Simulation summary

With LAK + Boltzmann transport with a constant mean free path, we obtain for Heusler AuCuZn2 (space group Fm-3m) (r2SCAN-relaxed structure) (remark: the same calculation in r2SCAN missed its lab check; the lattice has imaginary phonons at 295 K in one or more functionals) an ordinary weak-field Hall coefficient at 295 K (negative if electron-like) of 0.512 ×10⁻¹⁰ m³/C.
With optB88-vdW//rev-vdW-DF2, we obtain for the surface reaction Ru(CH2CHCH2)2* + O* ⟶ Ru(CH2CHCH2)(CH2CCH2)* + OH* on the Ru(0001) slab (remark: this method puts whole depositions too far uphill) a reaction energy (each species adsorbed separately) of 0.37 eV.
With HISS + one-dimensional multiphonon theory with HSE06 coupling, we obtain for Pt on Ga's site in β-Ga2O3 (space group C2/m) (on the Ga site with 6 O neighbours at a mean 2.00 Å, net spin 0 μB at charge +1 and 1 μB at charge 0) (remark: the host also self-traps holes; such values missed their lab check badly, and real capture can be far faster) a direct multiphonon capture cross-section at 300 K (hole capture at charge 0) of 1.3e-24 cm².
Calculations on nitrogen incorporated in place of oxygen in an amorphous oxide of In, Ga and Zn in the atomic ratio 2:1:3 (O site originally coordinated by Zn (1.89 Å) and two In (2.05 and 2.12 Å)) with r2SCAN (remark: a learned potential made the glass; not checked against measurements, and a related check on crystals missed; a single hole may be bound too weakly; one site in one model) yield an effective correlation energy U of 0.68 eV.
Calculations on an N vacancy near the interface of Al2O3 on GaN(0001) (6.2 Å into the GaN from interface 2, the N face, (000-1), of GaN against Al2O3, at a site bonded to 4 Ga) with HSE06 (remark: one site in one model; a metastable level; this method missed its lab check) yield a transition level above valence band of GaN (+3/+2) of 0.43 eV, a transition level below conduction band of GaN (+3/+2) of 2.78 eV, a transition level above valence band of amorphous Al2O3 (+3/+2) of 1.93 eV, a transition level below conduction band of amorphous Al2O3 (+3/+2) of 3.51 eV, a transition level above valence band of GaN (+2/+1) of 0.35 eV and a transition level below conduction band of GaN (+2/+1) of 2.86 eV.
With LAK on r2SCAN geometries, we obtain for an O atom (bonded to 2 In and 1 Ga at 1.82 to 2.18 Å) in amorphous In-Ga-Zn oxide (In:Ga:Zn = 2:2:1) (defect-free, quenched sample 1) (remark: such values missed their lab check; a learned potential made the glass) a quadrupole coupling C_Q of ¹⁷O of 5.69 MHz.
With PBEsol, we obtain for a silicon-for-iridium substitution (Si_{Ir}) in AlIr (space group Pm-3m) (remark: not checked against measurements) a formation energy relative to that of Si's most stable site (extreme Ir-rich limit, where a native defect costs no energy) of 2.74 eV, a formation energy relative to that of Si's most stable site (extreme Al-rich limit, where a native defect costs no energy) of 2.41 eV and a formation energy relative to that of Si's most stable site (chemical potentials midway between their two extremes) of 2.58 eV.
With PBEsol on r2SCAN geometries, we obtain for the aluminum interstitial (Al_{i}) in Nb2N (diniobium nitride) (space group P-31m) (remark: not checked against measurements; it pushes an atom of N off its site) a solution energy (against bulk Al) of 5.17 eV.
With optB88-vdW//rev-vdW-DF2, we obtain for the reaction Co(CH2CHCH2)* → Co(CH2CHCH)* + H* on Co/Si-terminated CoSi(100) (remark: this method puts whole depositions too far uphill) a reaction energy (each species adsorbed separately) of 0.52 eV.
With HSE06 ΔSCF, we obtain for an O atom (bonded to 1 W at 1.88 Å, 1 Ga at 1.94 Å and 1 Zn at 1.96 Å; bonded to the added W; 1.8 Å into the amorphous InGa3Zn2O8 from the interface) at W on Ga's site with added H (charge +4; 2.8 Å into the amorphous InGa3Zn2O8 from the interface) in a stack of a-Al2O3 on a-InGa3Zn2O8 (remark: atoms' shifts narrowly missed their lab check; one small model of the interface; includes a wider rearrangement of the stack; a lower structure may be missing) a core-level O 1s binding-energy shift (relative to the same atom without the defect) of 1.61 eV.
With HSE06-D3(BJ)//r2SCAN+rVV10, we obtain for the reaction GeH4(g) + Cl* → GeH3* + HCl(g) (exchange with a surface group; the two bonds swap partners) at a surface Si atom on chlorine-terminated Si(110) surface (A = 1.25 nm² per surface cell) (remark: not checked against measurements; includes a rearrangement after desorption; includes the strain of a crowded layer) an overall barrier (largest rise from any state to a later one, desorption included) of 3.46 eV.
Calculations on tricarbonyl(cycloheptatriene)molybdenum adsorbed on a full inhibitor layer of acetylacetone (enol) (bound by Hacac + NH2* → C5H7O2* + NH3; 3.4 per nm²) on a-Si3N4 with 4.3 NH2/nm² and 4.3 NH/nm² (A = 1.16 nm² per cell) with r2SCAN+rVV10 (remark: not checked against measurements; one patch of a glass that a learned potential made; the slab has a lower form) yield a molecular adsorption energy (negative if bound) of -0.65 eV.